Computed values

Crystal, Space group, Case, Method, Remark, Result
Al4BiSb3, R3m, -, r²SCAN, -, cell volume per atom 30.1 Å3/atom
Zn2TiGeN4, #7, -, TASK, -, TASK-calculated energy separation between the lowest direct gap and the fundamental gap 0.00 eV
VBO4, #20, -, r²SCAN, -, enthalpy of formation -2.48 eV per atom
Na2SbAsSe4, #2, -, r²SCAN, -, electronic part of the relative permittivity at the r²SCAN level 8.51
Cu2ZnSiSe2S2, #5, -, r²SCAN, -, magnetic moment 0.00 μB/atom
rhodium tungsten oxide (Rh2WO6), #162, -, r²SCAN+U, -, modulus of elasticity in shear 123 GPa; E 320 GPa
tetragonal scheelite BiVO4, -, -, HSE, -, "computed smallest direct band-gap energy E_g,dir 3.37 eV"
KHg2NbMo2Te3Se3, #157, -, HSE, -, computed E_gap 1.00 eV
indium titanium nitride (InTi5N4), #194, -, r²SCAN, the magnetic order is undecided, largest local moment 0.19 Bohr magnetons; saturation magnetic polarisation J_s 0.05 T; absolute DOS spin polarization at E_F 17 %; ferromagnetic stabilization energy relative to the lowest competing magnetic order 1 meV per magnetic atom
niobium ruthenium sulfide (Nb2RuS6), #8, -, r²SCAN, -, enthalpy of formation -1.08 eV per atom
In6Se3S4, #146, -, r²SCAN, -, cell volume per atom 23.8 Å3/atom
NaVSi2O6, #15, "temperature: 300, grain: 50", "Boltzmann equation in PET-OMat, on a structure that the potential relaxed and DFT didn't", -, "proportion of lattice thermal conductivity due to interband phonon tunnelling at room temperature (Boltzmann transport, machine-learned interatomic potential) 8.05 %; τ_4ph⁻¹/τ_tot⁻¹ for heat-carrying phonons at room temperature (machine-learned potential, Boltzmann equation) 7.8 %; Λ at κ_cum/κ_L = 0.5 (MLP-based phonon BTE, 300 K) 29.1 nm; phonon thermal conductivity along a at room temperature from the BTE with MLIP force constants 5.26 W/(m K); lattice contribution to the thermal conductivity along b at room temperature (Boltzmann transport, ML interatomic potential) 5.96 W/(m K); lattice thermal conductivity along the c axis at room temperature (BTE, MLIP) 8.75 W/(m K)"